DFT results

formula & symmetry & case & theory & remark & result \\
\hline
MnVNbZr & No. 51 & 2 + 2 superlattice & DFT (r2SCAN) & - & mean V–neighbor distance (13 nearest neighbors) 2.819 Å \\
CuAgAs2S2 & Pmc21 & 1 + 1 superlattice & DFT (LDA) & - & mean density of states in a window of roughly ±0.4 eV centred on E_F 0.106 states/eV per atom \\
AuCuTi & No. 191 & 1 + 1 superlattice & EAM (force field) & - & atomic volume 16.2 Å3/atom \\
Mn₂NbHf & No. 123 & - & OFR2 & doubtful: it includes the strain energy of another functional's geometry & formation energy per atom -0.18 eV per atom \\